LDA predicts that a neutral antimony vacancy defect in CaSb (P6_3/mmc) (32-site supercell, μ_Sb at the Sb-rich limit) (remark: doubtful: it includes the strain energy of another functional's geometry) has a ΔEf of 0.9 eV. PBEsol gives the neutral lanthanum self-interstitial in LaZr2Ga2 (I4/mmm) (25-atom supercell, referenced to the pure elements) a ΔEf of 2.7 eV. r²SCAN gives the neutral silver self-interstitial in silver arsenate (Ag3AsO4) (P-1) (32-atom supercell, referenced to the pure elements) a ΔEf of 1.2 eV. r2SCAN+D3(BJ)-ATM gives a neutral hafnium vacancy defect (site 2 of 2) in Hf2TiVO8 (Pmmm) (36-atom supercell, referenced to the pure elements) a ΔEf of 12.6 eV. MACE-MPA-0 (machine-learned potential) gives a neutral arsenic-on-gallium antisite (site 2 of 3) in In4Ga3As7 (P1) (28-atom supercell, referenced to the pure elements) a ΔEf of 1.5 eV. HSE06+D3(BJ) predicts that a neutral selenium-on-sulfur antisite (site 1 of 6) in Hf4ZrS6Se4 (P3m1) (45-atom supercell, referenced to the pure elements) (remark: doubtful: it includes the strain energy of another functional's geometry) has a ΔEf of 0.5 eV. HSE06 gives a neutral H interstitial in La4SnAsS2 (P2/m) (32-atom cell, from the pure elements) (remark: doubtful: it includes the strain energy of another functional's geometry) a ΔEf of -0.2 eV. HSE06 predicts that a neutral gallium vacancy defect (site 2 of 4) in Ga8Al3 (C2/m) (44-site supercell, μ_Ga at the Ga-rich limit) (remark: doubtful: it includes the strain energy of another functional's geometry) has a ΔEf of -0.1 eV. HSE06 predicts that a neutral vanadium-on-tantalum antisite (site 2 of 2) in Ta4VN5 (P-6m2) (40-atom supercell, referenced to the pure elements) (remark: doubtful: it includes the strain energy of another functional's geometry) has a ΔEf of 0.2 eV. r²SCAN gives a neutral rhodium vacancy defect in Rh4Zn2SnSi (P4/mmm) (32-atom supercell, referenced to the pure elements) a ΔEf of 1.4 eV. r²SCAN predicts that a neutral silicon vacancy defect (site 2 of 6) in SnSi3 (P1) (32-site supercell, μ_Sn at the Sn-rich limit) has a ΔEf of 2.1 eV. PBEsol gives a neutral zinc vacancy defect in H2ZnSO5 (C2/c) (36-atom supercell, referenced to the pure elements) a ΔEf of 6.5 eV. r²SCAN gives the neutral scandium self-interstitial in Sc6NiGa2 (P-62m) (27-atom supercell, referenced to the pure elements) (remark: doubtful: a missing or small moment may come from starting with too little spin, or none) a ΔEf of 1.8 eV. LDA gives a neutral hafnium vacancy defect (6-fold site) in Hf3Si2 (P4/mbm) (30-site supercell, μ_Hf at the Hf-rich limit) (remark: doubtful: it includes the strain energy of another functional's geometry) a ΔEf of 4.2 eV. HSE06 predicts that a neutral Ti-on-Nb antisite in Ti5NbC3N3 (P3m1) (48-atom cell, from the pure elements) (remark: doubtful: it includes the strain energy of another functional's geometry) has a ΔEf of -1.2 eV. r²SCAN gives a neutral nitrogen-on-arsenic antisite (site 2 of 2) in GaAl2N2As (P3m1) (48-atom supercell, referenced to the pure elements) a ΔEf of -1.9 eV. r²SCAN predicts that a neutral tungsten vacancy defect (site 1 of 2) in W2TiVO8 (Imm2) (36-atom supercell, referenced to the pure elements) (remark: doubtful: the cells may be in different spin or electronic states, so their differences needn't come from the stated change) has a ΔEf of 0.0 eV. HSE06 gives a neutral ruthenium-on-aluminum antisite (site 2 of 2) in Ba2RuAlO6 (R-3m) (40-atom supercell, referenced to the pure elements) (remark: not the ground state; doubtful: it includes the strain energy of another functional's geometry) a ΔEf of 5.2 eV. r2SCAN+SOC predicts that neutral nitrogen at an interstitial site in Au3In (Pm-3m) (32-site supercell, μ_Au at the Au-rich limit) (remark: doubtful) has a ΔEf of 2.6 eV. r2SCAN+D3(BJ) gives a neutral aluminum vacancy defect (site 1 of 5) in Al5PAs2Sb2 (R3m) (40-atom supercell, referenced to the pure elements) (remark: doubtful) a ΔEf of 3.5 eV. MACE-MPA-0 (machine-learned potential) gives a neutral zinc-on-cadmium antisite (site 1 of 3) in Cd6ZnS7 (I-4m2) (28-atom supercell, referenced to the pure elements) a ΔEf of -0.2 eV. PBEsol predicts that a neutral sulfur-on-antimony antisite (site 2 of 2) in a sheet of antimony trisulfide (Sb2S3) (30-site supercell, μ_S at the S-rich limit) (remark: doubtful) has a ΔEf of 1.5 eV. r2SCAN+SOC predicts that a neutral silver vacancy defect (site 1 of 3) in Ag5Al3 (C2/m) (24-site supercell, μ_Ag at the Ag-rich limit) (remark: doubtful: it includes the strain energy of another functional's geometry) has a ΔEf of 0.6 eV. PBEsol gives a neutral manganese-on-titanium antisite in Ba3Ti2MnO9 (P-3m1) (45-atom supercell, referenced to the pure elements) (remark: doubtful: the cells may differ in a second way, such as a distortion that only some of them made, so their differences needn't come from the stated change) a ΔEf of 4.9 eV.